First-principles data

Formula, Space group, System, Theory, Remark, Result, experiment
BaSrZr2O6, "Amm2, #38", (001) in-plane biaxial strain of -1.5%, HSE06@PBE, -, calculated minimum vertical band gap 5.418 eV, -
TiSnSe4, "P3m1, #156", ordered P3m1 structure with 50% unlike-atom pairs, DFT (LDA), doubtful: it includes the strain energy of another functional's geometry, "E − E(P3m1 order, 0% unlike pairs) 22.15 meV atom⁻¹", -
RuNiSi, "F-43m, #216", -, DFT-PBEsol, -, mean atomic volume 13.5 Å³ per atom, -
Ge5SiN8, "F-43m, #216", -, GLLB-SC, -, average electron effective mass 0.39 m_0, -
Ru7Co, "Cmmm, #65", using the Fe7Co cell parameters, DFT-PBE, -, magnetic moment 0.13 μ_B/atom, -
magnesium orthogermanate (Mg2GeO4), "P-3m1, #164", -, PBE0, -, calculated minimum vertical band gap 6.064 eV, "Mg2GeO4 (spinel, Fd-3m): optical gap = 5.1 eV (film, spectroscopic ellipsometry)"
Na3LiI4, P-43m, -, MACE-MPA-0 (machine-learned potential), -, longitudinal acoustic velocity (polycrystalline average) 2.404 km/s; shear sound speed (polycrystalline) 0.951 km/s; Debye characteristic temperature from elastic data 91.77 K, -
phosphorus triiodide (PI3), "R-3, #148", -, DFT-HSE06, -, calculated minimum vertical band gap 2.860 eV, -
Cu3TaAs2I2, "Cmm2, #35", (010) in-plane biaxial strain of -0.75%, PW91, doubtful, average electron effective mass 1.36 m_0, -
Ag3LiS2, "Ibam, #72", -1.5% axial strain in the [100] direction, DFT-PBEsol, -, distance from Li to its farthest first-shell neighbor 2.418 Å, -
YHF, "F-43m, #216", -, MACE-MPA-0 (machine-learned potential), without LO-TO splitting, highest-frequency Γ mode without LO–TO splitting 852 1/cm, -
Zn3In2S6, P3m1, -, rev-vdW-DF2, -, lattice parameter a 3.882 Å; unit-cell parameter c 18.32 Å; density 4.295 g/cm³; average distance from each atom to its closest neighbor 2.388 Å, "a = 3.87, c = 18.9 Å (X-ray diffraction); Zn3In2S6 (hexagonal): density = 4.23 g/cm³"
Si3C2Ge, "Imm2, #44", -, DFT-r2SCAN, -, DOS near EF (about ±0.2 eV) 0.126 states/eV per atom, -
Sb2O2ClBr, -, "sheet, uniaxial strain of +1.2% in the sheet plane, transverse to the shortest primitive vector", DFT (LDA), -, calculated E_gap 1.68 eV, -
Ti4ZnGeC2, P-6m2, +1% biaxial strain in the (10-10) plane, PET-MAD-S 1.6 (machine-learned potential), -, "elastic strain energy 2.348 meV atom⁻¹; average in-plane normal stress (+ tensile, − compressive) 2.747 GPa", -
Au3Bi, "Pmmn, #59", -, DFT-PBEsol, -, formation energy from the elements 0.00 eV atom⁻¹, -